Crystal, Case, Theory, Remark, Reaction energy ΔE for taking up the ligand [eV]
"fluorinated monoclinic ZrO2(-111), with 18.0 F per nm²", "reaction Zr(CH3COO)2* + F* + CH3COOH(g) → Zr(CH3COO)3* + HF(g) at a top Zr atom (originally bonded to 6 F; already out on the surface, 6.4 Å from its lattice site), in a rebuilt form of the surface, 1.33 nm² cell", ωB97M-V//r2SCAN+rVV10, "not checked against measurements; includes a rearrangement of the surface; the surface has many rebuilt forms, and lower ones may exist; the surface is metastable, as it has a lower form", -0.60